DFT results

Task: estimate the transition-state theory on rev-vdW-DF2//r2SCAN+rVV10 result for the reaction [CH3O3S]* + Ru(EtCp)2 → EtCp* + [CH3O3S]Ru(EtCp) (Ru(EtCp)2 = bis(ethylcyclopentadienyl)ruthenium) at a full inhibitor layer of methanesulfonic acid (bound by MeSO3H + NH2* → CH3SO3* + NH3; 3.4 per nm²) on amorphous Si3N4 with 4.3 NH2 and 4.3 NH per nm² (1.16 nm² cell, gas at 10 Pa) (remark: not checked against measurements; from a constrained structure, not a true saddle; its edge-sharing tetrahedra may be unusually reactive; one patch of a glass that a learned potential made; the final products' energy is unknown; the slab has a lower form; with estimated vibrations).
Answer: log10(net TOF / s⁻¹) at 150 °C, without competing reactions -64.1, log10(net TOF / s⁻¹) at 250 °C, without competing reactions -52.1 and log10(net TOF / s⁻¹) at 350 °C, without competing reactions -44.0

Task: estimate the transition-state theory on HSE06-D3(BJ)//r2SCAN+rVV10 result for the reaction [CO2]H* + RuO4 → [CO2]ORuO2(OH)* at a full inhibitor layer of HCOOH (bound by HCOOH + OH* → CHO2* + H2O; 4.1 per nm²) on amorphous SiO2 surface with an OH density of 4.1 nm⁻² (1.45 nm² supercell, gas pressure 10 Pa) (remark: not checked against measurements; an unconfirmed saddle; one patch of a glass that a learned potential made; the slab has a lower form; with estimated vibrations).
Answer: log10(net TOF / s⁻¹) at 150 °C, without competing reactions -2.7, log10(net TOF / s⁻¹) at 250 °C, without competing reactions -2.3 and log10(net TOF / s⁻¹) at 350 °C, without competing reactions -1.9

Task: estimate the transition-state theory on HSE06-D3(BJ)//r2SCAN+rVV10 result for the reaction O-H* + HfCl4 → O-HfCl3* + HCl at a full inhibitor layer of trimethoxy(propyl)silane (bound by Si(nPr)(OMe)3 + H* → SiC5H13O2* + CH4O; 1.6 per nm²), less one molecule per cell, on amorphous Ta2O5 surface with an OH density of 4.7 nm⁻² (1.27 nm² supercell, gas pressure 10 Pa) (remark: not checked against measurements; one patch of a glass that a learned potential made; the slab has a lower form; with estimated vibrations).
Answer: log10(net TOF / s⁻¹) at 150 °C, without competing reactions 4.1, log10(net TOF / s⁻¹) at 250 °C, without competing reactions 4.1 and log10(net TOF / s⁻¹) at 350 °C, without competing reactions 4.1

Task: estimate the transition-state theory on ωB97M-V//r2SCAN+rVV10 result for the reaction O-H* + HfCp2Cl2 → O-Hf(C5H5)2Cl* + HCl (HfCp2Cl2 = dichlorobis(cyclopentadienyl)hafnium) at a full inhibitor layer of aniline (bound by aniline + OH* → C6H6N* + H2O; 4.2 per nm²), less one molecule per cell, on amorphous HfO2 surface with an OH density of 6.7 nm⁻² (1.19 nm² supercell, gas pressure 10 Pa) (remark: not checked against measurements; a surface atom is drawn up, over an unknown barrier; from a constrained structure, not a true saddle; one patch of a glass that a learned potential made; with estimated vibrations).
Answer: log10(net TOF / s⁻¹) at 150 °C, without competing reactions -14.7, log10(net TOF / s⁻¹) at 250 °C, without competing reactions -11.6 and log10(net TOF / s⁻¹) at 350 °C, without competing reactions -9.6

Task: estimate the transition-state theory on r2SCAN+rVV10 result for the reaction HfCl4 → HfCl4* (between the inhibitors) at a full inhibitor layer of trimethoxy(propyl)silane (bound by Si(nPr)(OMe)3 + H* → SiC5H13O2* + CH4O; 2.0 per nm²) on amorphous TiO2 surface with an OH density of 4.1 nm⁻² (1.46 nm² supercell, gas pressure 10 Pa) (remark: not checked against measurements; from a constrained structure, not a true saddle; one patch of a glass that a learned potential made; the product can fall back, so it assumes a further step that takes 1 s; the top may be a constrained point on the way into the layer; with estimated vibrations).
Answer: log10(net TOF / s⁻¹) at 150 °C, without competing reactions 1.5, log10(net TOF / s⁻¹) at 250 °C, without competing reactions 3.0 and log10(net TOF / s⁻¹) at 350 °C, without competing reactions 0.8

Task: estimate the transition-state theory on rev-vdW-DF2//r2SCAN+rVV10 result for the reaction Hf(OiPr)4 → Hf(OiPr)3* + OiPr* (Hf(OiPr)4 = tetraisopropoxohafnium) on a-MoO3 surface (4.1 OH nm⁻²) representing the native oxide of molybdenum (1.46 nm² supercell, gas pressure 10 Pa) (remark: this method missed its lab check on sticking probabilities; crowded by its periodic images; from a constrained structure, not a true saddle; includes a rearrangement of the surface; one patch of a glass that a learned potential made; the product can fall back, so it assumes a further step that takes 1 s; with estimated vibrations).
Answer: log10(net TOF / s⁻¹) at 150 °C, without competing reactions 1.6, log10(net TOF / s⁻¹) at 250 °C, without competing reactions -1.2, log10(net TOF / s⁻¹) at 350 °C, without competing reactions -3.9 and log10(net TOF / s⁻¹) at 450 °C, without competing reactions -5.8

Task: estimate the transition-state theory on r2SCAN+rVV10 result for the reaction Mo(CO)6 → Mo(CO)6* (between the inhibitors) at a full inhibitor layer of bis(dimethylamino)dimethylsilane (bound by SiMe2(NMe2)2 → SiC4H12N* + C2H6N*; 1.3 per nm²) on W (110), bare (1.48 nm² supercell, gas pressure 10 Pa) (remark: not checked against measurements; from a constrained structure, not a true saddle; the inhibitors move aside, over an unknown barrier; the top may be a constrained point on the way into the layer; with estimated vibrations).
Answer: log10(net TOF / s⁻¹) at 150 °C, without competing reactions 1.2, log10(net TOF / s⁻¹) at 250 °C, without competing reactions 0.5 and log10(net TOF / s⁻¹) at 350 °C, without competing reactions 0.1

Task: estimate the transition-state theory on r2SCAN+rVV10 result for the reaction Hf(NMe2)4 → Hf(NMe2)3* + NMe2* (Hf(NMe2)4 = tetrakis(dimethylamido)hafnium) at a full inhibitor layer of acetic acid (bound by AcOH → C2H3O2* + ½ H2; 7.6 per nm²), less one molecule per cell, on Ru (0001), bare (1.57 nm² supercell, gas pressure 10 Pa) (remark: not checked against measurements; a surface atom is drawn up, over an unknown barrier; from a constrained structure, not a true saddle; the final products' energy is unknown; with estimated vibrations).
Answer: log10(net TOF / s⁻¹) at 150 °C, without competing reactions -56.1, log10(net TOF / s⁻¹) at 250 °C, without competing reactions -46.7 and log10(net TOF / s⁻¹) at 350 °C, without competing reactions -40.2

Task: estimate the transition-state theory on optB88-vdW//r2SCAN+rVV10 result for the reaction RuO4 → RuO3* + O* at a full inhibitor layer of acetylacetone (enol) (bound by Hacac → C5H7O2* + ½ H2; 2.7 per nm²), less one molecule per cell, on Cu (111), bare (1.48 nm² supercell, gas pressure 10 Pa) (remark: not checked against measurements; the product can fall back, so it assumes a further step that takes 1 s; with estimated vibrations).
Answer: log10(net TOF / s⁻¹) at 150 °C, without competing reactions -7.2, log10(net TOF / s⁻¹) at 250 °C, without competing reactions -5.7 and log10(net TOF / s⁻¹) at 350 °C, without competing reactions -4.7

Q: What does transition-state theory on ωB97M-V//r2SCAN+rVV10 give for the reaction O-H* + PCl3 → O-PCl2* + HCl on amorphous Al2O3 surface with an OH density of 7.2 nm⁻² (1.11 nm² supercell, gas pressure 10 Pa) (remark: r2SCAN+rVV10 missed its lab check on sticking probabilities; a lower path may exist; includes a surface proton's move; one patch of a glass that a learned potential made; other bonds change too; the slab has a lower form)?
A: The log10(net TOF / s⁻¹) at 150 °C, without competing reactions is -3.6, the log10(net TOF / s⁻¹) at 250 °C, without competing reactions is -3.1, the log10(net TOF / s⁻¹) at 350 °C, without competing reactions is -2.7 and the log10(net TOF / s⁻¹) at 450 °C, without competing reactions is -2.4.

Task: estimate the transition-state theory on r2SCAN+rVV10 result for the reaction MoCl5 → MoCl4* + Cl* at a full inhibitor layer of N,N-dimethylaniline (bound by PhNMe2 → C8H10N* + ½ H2; 2.0 per nm²) on Mo (110), bare (1.54 nm² supercell, gas pressure 10 Pa) (remark: not checked against measurements; the product can fall back, so it assumes a further step that takes 1 s; with estimated vibrations).
Answer: log10(net TOF / s⁻¹) at 250 °C, without competing reactions -2.4, log10(net TOF / s⁻¹) at 400 °C, without competing reactions -1.9 and log10(net TOF / s⁻¹) at 550 °C, without competing reactions -1.5

Task: estimate the transition-state theory on r2SCAN+rVV10 result for the reaction [C4H9S]* + Ru(EtCp)2 → EtCp* + [C4H9S]Ru(EtCp) (Ru(EtCp)2 = bis(ethylcyclopentadienyl)ruthenium) at a full inhibitor layer of butanethiol (bound by BuSH + OH* → C4H9S* + H2O; 5.6 per nm²) on Cu2O(100) with 5.6 bridging OH per nm² (a model of copper's native oxide) (1.43 nm² cell, gas at 10 Pa) (remark: not checked against measurements; a surface atom is drawn up, over an unknown barrier; an inhibitor lifts off the surface, over an unknown barrier; crowded by its periodic images; from a constrained structure, not a true saddle; the final products' energy is unknown; with estimated vibrations).
Answer: log10(net TOF / s⁻¹) at 150 °C, without competing reactions -67.8, log10(net TOF / s⁻¹) at 250 °C, without competing reactions -54.9 and log10(net TOF / s⁻¹) at 350 °C, without competing reactions -46.2

Task: estimate the transition-state theory on optB88-vdW//r2SCAN+rVV10 result for the reaction N-H* + HfCl4 → N-HfCl3* + HCl on AlN(0001) fully covered by NH2 and NH3 in a 3:1 ratio, one per top Al site (1.00 nm² supercell, gas pressure 10 Pa) (remark: r2SCAN+rVV10 missed its lab check on sticking probabilities; the polar slab has an unscreened field).
Answer: log10(net TOF / s⁻¹) at 150 °C, without competing reactions 3.3, log10(net TOF / s⁻¹) at 250 °C, without competing reactions 3.8, log10(net TOF / s⁻¹) at 350 °C, without competing reactions 3.1 and log10(net TOF / s⁻¹) at 450 °C, without competing reactions 2.5

Task: estimate the transition-state theory on r2SCAN+rVV10 result for the reaction O-H* + Si(nPr)(OMe)3 → O-Si(nPr)(OMe)2* + MeOH (Si(nPr)(OMe)3 = trimethoxy(propyl)silane) on hydroxylated m-ZrO2(-111), bridging OH coverage 4.5 nm⁻² (1.33 nm² supercell, gas pressure 10 Pa) (remark: this method missed its lab check on sticking probabilities; includes a rearrangement of the surface).
Answer: log10(net TOF / s⁻¹) at 150 °C, without competing reactions 4.3, log10(net TOF / s⁻¹) at 250 °C, without competing reactions 4.3, log10(net TOF / s⁻¹) at 350 °C, without competing reactions 4.2 and log10(net TOF / s⁻¹) at 450 °C, without competing reactions 4.1

Task: estimate the transition-state theory on r2SCAN+rVV10 result for the reaction [C6H6N]* + RuCp2 → C5H5* + [C6H6N]Ru(C5H5) (RuCp2 = bis(cyclopentadienyl)ruthenium) at a full inhibitor layer of aniline (bound by aniline → C6H6N* + ½ H2; 4.5 per nm²) on bare TiN(100) (1.78 nm² cell, gas at 10 Pa) (remark: not checked against measurements; from a constrained structure, not a true saddle; its electronic state is in doubt; the final products' energy is unknown; with estimated vibrations).
Answer: log10(net TOF / s⁻¹) at 150 °C, without competing reactions -50.2, log10(net TOF / s⁻¹) at 250 °C, without competing reactions -40.6 and log10(net TOF / s⁻¹) at 350 °C, without competing reactions -34.0